Computed values

hexagonal WSeTe [P-6m2, no. 187], P-6m2 ordering, 7% unlike pairs | MACE-MPA-0 (machine-learned potential) (remark: doubtful: it includes the strain energy of another functional's geometry) | ΔE relative to the P-6m2 ordered structure (0% unlike pairs) -6.960 meV/atom
hexagonal TiSSe [P-6m2, no. 187], P-6m2 ordering, 50% unlike pairs | PBE+D3(BJ) | ΔE relative to the P-6m2 ordered structure (0% unlike pairs) -7.835 meV/atom